formula; symmetry; case; functional; remark; result
reaction Rh(cyclo[CH2CHCHCHCHCH])(MeCp)* → Rh(MeCp)* + cyclo[CH2CHCHCHCHCH]* on Rh(111); -; -; RPBE//rev-vdW-DF2; "the barrier may be too low, as DFT didn't follow the whole path; the barrier may be far too high, as the path may not begin at the reactant's lowest pose"; activation barrier from the adsorbed reactant 0.56 eV
low-density a-InGaZnO4 model with ρ = 5.53 g·cm⁻³; -; Ga atom (bonded to 4 O at 1.80 to 1.90 Å), defect-free, quenched sample 4; r2SCAN with semicore states; "such values missed their lab check; a learned potential made the glass"; quadrupole coupling C_Q of ⁷¹Ga -16.5 MHz
zinc-blende gallium antimonide; F-43m; La incorporated on the Ga sublattice, in the growth that favours it most, with chemical potentials relative to the elements of -2.93 eV for La and -0.33 eV for Ga; r2SCAN+rVV10 with HSE06 band edges; "an unsure finite-size correction; not converged with the cell's size; not checked against measurements"; "formation energy with Fermi level at valence band top (charge +2) 2.05 eV; formation energy with Fermi level at valence band top (charge +1) 2.40 eV; formation energy with Fermi level at valence band top (charge 0) 2.43 eV; formation energy with Fermi level at valence band top (charge -1) 3.72 eV; formation energy with Fermi level at valence band top (charge -2) 4.97 eV; formation energy with Fermi level in mid gap 2.43 eV"
negative-ion formation pathway Zn(OAc) + e⁻ → OAc⁻ + Zn in the gas phase; -; -; PBE0-D3(BJ)//ωB97X-D3(BJ); not checked against measurements; thermochemical threshold energy at 0 K -1.05 eV
nickel-doped ZrO2 in the polar Pca2_1 phase, Ni on 3.12% of cation sites with compensating V_O on 1.56% of O sites; -; stress-free, one quasi-random Zr31NiO63 cell, uniform polarization reversal through the tetragonal structure; r2SCAN+rVV10; "not checked against measurements; probably an upper bound"; switching barrier 37.8 meV per formula unit
Si-terminated PtSi(011) slab (axes b < a < c) carrying adsorbed CHCHC; -; -; rev-vdW-DF2; this method missed its lab check; formation energy (against CH4(g) and H2(g)) 4.82 eV
capture of a free electron by vapor-phase In(O2CH)2 with dissociation to In(O2CH)⁻ + O2CH; -; -; r2SCAN-D4//ωB97X-D3(BJ); not checked against measurements; thermochemical threshold energy at 0 K 1.71 eV
wurtzite AlN with In on 16.7% of the cation sites; -; (0001) film at -1% biaxial strain, one quasi-random Al40In8N48 cell; DFT-LDA; not checked against measurements; longitudinal sound speed along c at open circuit 9.65 km/s
[CoCl2(H2O)4] dissolved in water; -; octahedral, quartet; ωB97M-V/SMD//B3LYP-D4 with no outer waters; -; "lowest Wiberg bond order from Co to Cl 0.23; highest Wiberg bond order from Co to Cl 0.27; lowest Wiberg bond order from Co to water 0.14; highest Wiberg bond order from Co to water 0.15"
an intermediate of the gas-phase ligand exchange NbCl5 + AlH(CH3)2 → NbHCl4 + Al(CH3)2Cl; -; singlet, with both the old and the new bonds; ωB97X-D3(BJ); -; "Nb-Cl distance (bond that the reaction breaks) 2.58 Å; Nb-Cl Mayer bond order (bond that the reaction breaks) 0.56; Al-H distance (bond that the reaction breaks) 1.75 Å; Al-H Mayer bond order (bond that the reaction breaks) 0.31; Nb-H distance (bond that the reaction forms) 1.84 Å; Nb-H Mayer bond order (bond that the reaction forms) 0.59"
orthorhombic nickel monosilicide; Pnma; MnP-type structure, axes b < a < c, in tension along [110], other stresses relaxed; r2SCAN meta-GGA; -; "volume change (at 1% tensile strain) 0.5 %; volume change (at 2.5% tensile strain) 1.3 %; volume change (at 5% tensile strain) 2.5 %; volume change (at 7.5% tensile strain) 3.8 %; volume change (at 10% tensile strain) 5.0 %; volume change (at 12.5% tensile strain) 6.1 %"
the gas-phase dissociation toluene → C7H7 (SMILES Cc1[c]cccc1) + H; -; -; r2SCAN-D4//ωB97X-D3(BJ); not checked against measurements; bond dissociation energy at 0 K 4.55 eV
amorphous In-Ga oxide (In:Ga = 3:1); -; Ga atom (bonded to 5 O at 1.85 to 2.08 Å), defect-free, quenched sample 3; r2SCAN with semicore states; "such values missed their lab check; a learned potential made the glass"; quadrupole coupling C_Q of ⁷¹Ga -6.6 MHz
aqueous-phase oxidation by peroxyacetic acid of the Si-Si bond in silicon modeled as a SiH(OH)2-SiH3 cluster; -; 3 further explicit waters, etchant at 1 mol/L, multistep oxidation; r2SCAN-D4/SMD//B3LYP-D4; "this method missed its lab check; in ωB97M-V/SMD it lies below a neighboring minimum, so is no barrier from that side"; Gibbs energy of the first transition state relative to the separated reactants (Si-O forms and H transfer, 25 °C) 48.4 kJ/mol
H interstitial in 1:1:2 (In:Ga:Zn) amorphous In-Ga-Zn oxide; -; 162-atom sample no. 4; HSE06 (relaxed in HSE06); "a learned potential made the glass; the activation energy is too high, to judge by measurements"; long-range migration barrier from the deepest site (charge +1) 1.57 eV
isolated slab with 6 metal-atom layers built from bulk ferroelectric Pca21 HfO2 in the (001) orientation; -; polar axis c, 1×2 cell, with 2 × (OH⁻ added on the positive face and H⁺ added on the negative face), doped with 2 Dy for Hf and 1 O vacancy per 52 Å² cell, dopants in the outermost cation layer at the polarization's negative face; r2SCAN+rVV10; "this method missed its lab check; the doped film is only metastable with the dopants in the middle"; segregation energy from the film's middle (negative if favorable) -0.401 eV per Dy
gas-phase dissociative electron attachment e⁻ + n-C5H12 → nBu⁻ + CH3; -; parent molecule: pentane; CCSD(T)//ωB97X-D3(BJ); not checked against measurements; thermochemical threshold energy at 0 K 3.75 eV
HfSiO4; I41/amd; interstitial H next to interstitial H, charge -2, atom: Hf with 8 O at 2.10 to 2.33 Å, 2.9 Å from the defect; r2SCAN meta-GGA; -; "Bader charge of Hf (ground state) 2.71 e; change in the Bader charge of Hf (from the perfect crystal) -0.03 e"
wurtzite GaN with Mg on 25% of the cation sites and Nb on 12.5% of the cation sites; -; stress-free, one quasi-random Ga30Mg12Nb6N48 cell, lowest unconstrained path found for polarization reversal in 48 formula units; HSE06 on r2SCAN+rVV10 geometries; -; calculated band gap (at the transition state) 2.51 eV
wz-AlN:Ca,Si with 16.7% Ca and 16.7% Si as percentages of all cation sites; -; (0001) film at 0% biaxial strain, one quasi-random Al32Ca8Si8N48 cell, single domain; r2SCAN meta-GGA; not checked against measurements; "piezoelectric constant e33 0.86 C/m²; piezoelectric constant e31 -0.58 C/m²; piezoelectric constant e15 -0.34 C/m²; piezoelectric constant e31,f of a clamped film -0.87 C/m²"
Cu2O(100) with 5.6 bridging OH/nm² (model of native copper oxide); -; "reaction Ru(EtCp)2 → C14H17Ru* + H* (by C-H scission; Ru(EtCp)2 = bis(ethylcyclopentadienyl)ruthenium) at a full inhibitor layer of aniline (bound by aniline + OH* → C6H6N* + H2O; 4.2 per nm²), 1.43 nm² cell"; r2SCAN+rVV10; "not checked against measurements; a surface atom is drawn up, over an unknown barrier; from a constrained structure, not a true saddle"; "transition-state energy (relative to the separated reactants) 2.95 eV; activation barrier (from the adsorbed state) 3.65 eV; shift of the transition-state energy by the inhibitor (inhibited less uninhibited surface, each at its best site) 2.44 eV"
bare α-Al2O3(0001); -; ordered monolayer of the carboxylic acid C7H6O2 (R-COOH → RCOO* + H*, R = phenyl, H* on a surface anion), 3.41 molecules per nm², 2 per cell; rev-vdW-DF2; "this kind of calculation missed its lab check; such tilts were far too large"; mean tilt of the tails from the surface normal 27.5 degrees
wurtzite Al0.75Sc0.25N:Si with 6.25% cation-site substitution and 2.08% of cation sites vacant for charge compensation; -; (0001) film at +1% biaxial strain, one quasi-random Al32Sc12Si3N48 cell, single domain; r2SCAN meta-GGA; not checked against measurements; "elastic constant C11 311 GPa; elastic constant C12 131 GPa; elastic constant C13 115 GPa; elastic constant C33 221 GPa; elastic constant C44 107 GPa"
F-43m InAs host with zinc incorporated at 3.12% of the indium lattice positions (5.6×10²⁰ cm⁻³); -; periodic array of neutral dopants, at the undoped r2SCAN+rVV10 lattice, no spin-orbit coupling; LAK on r2SCAN geometries; not checked against measurements; "Fermi level below the valence band edge (undoped host with as many holes in rigid bands) 0.176 eV; density of states at the Fermi level (undoped host with as many holes in rigid bands) 4.9e+21 per eV per cm³"